Task: estimate the PBEsol result for a neutral O vacancy in H6Cu3NiO6Cl2 [R-3m] (36-atom cell) (remark: doubtful: the moment doesn't fit the electron count, so bands are partly filled on this k-mesh).
Answer: density of states within about 0.4 eV of the Fermi level 0.248 states/eV per atom, spin polarisation near the Fermi level -8.58 %, net spin moment of the cell 5.649 μB and largest spin moment on one atom 1.529 μB

Q: What does PBEsol give for a (11-20) slab of TiTaC [#156] (4.6 Å slab)?
A: The density of states within about 0.2 eV of the Fermi level is 0.787 states/eV per atom.

Q: What does MS-B86bl give for Ti2SnS2SeTe3 [#1] (remark: doubtful: it includes the strain energy of another functional's geometry)?
A: The formation energy is -0.7 eV per atom.

Task: estimate the SG4 result for a (010) slab of SrLaCuSe3 [#11] (8.2 Å slab).
Answer: electron affinity 2.9 eV